the reaction Ru(acac)2(CO)2* + O* → Ru(acac)(CO)2* + CH3C(O)2CHC(CH3)O* on Ru(0001), acac: acetylacetonate by harmonic transition-state theory on r2SCAN+rVV10//rev-vdW-DF2 (remark: the same calculation in rev-vdW-DF2 missed its lab check on barriers; only an estimate, as no saddle converged) => log10 of the forward rate constant in s⁻¹ (200 °C, per site at unit coverages) 0.4, log10 of the forward rate constant in s⁻¹ (300 °C, per site at unit coverages) 2.8, log10 of the forward rate constant in s⁻¹ (400 °C, per site at unit coverages) 4.4, log10 of the backward rate constant in s⁻¹ (300 °C, per site at unit coverages) 0.2
dissociation of adsorbed MoCl5 into adsorbed MoCl4 and Cl on Mo(110) by harmonic transition-state theory on rev-vdW-DF2 (remark: this method missed its lab check on barriers; the path may rise further; it probably has a faster way to split; only an estimate, as no saddle converged; further bonds break past the saddle) => log10 of the forward rate constant in s⁻¹ (200 °C) 12.5, log10 of the forward rate constant in s⁻¹ (300 °C) 12.5, log10 of the forward rate constant in s⁻¹ (400 °C) 12.4, log10 of the backward rate constant in s⁻¹ (300 °C, per site at unit coverages) 0.7, log10 of the reaction probability per collision from the gas (300 °C) 0.0
*CH2 → *CH + *H on Ir(111) predosed with iodine to 5.8 atoms nm⁻², 1.03 nm² cell by harmonic transition-state theory on RPBE//rev-vdW-DF2 (remark: an adsorbed state may be short-lived; the saddle is mainly another motion than the bond's breaking) => log10 of the forward rate constant in s⁻¹ (200 °C) 12.0, log10 of the forward rate constant in s⁻¹ (300 °C) 12.2, log10 of the forward rate constant in s⁻¹ (400 °C) 12.3
reaction Rh(EtCp)* → Rh* + (EtCp)* on Rh(211) by harmonic transition-state theory on rev-vdW-DF2 (remark: this method missed its lab check on barriers; an earlier saddle may be higher) => log10 of the forward rate constant in s⁻¹ (200 °C) 6.5, log10 of the forward rate constant in s⁻¹ (300 °C) 7.6, log10 of the forward rate constant in s⁻¹ (400 °C) 8.4, log10 of the backward rate constant in s⁻¹ (300 °C, per site at unit coverages) 8.5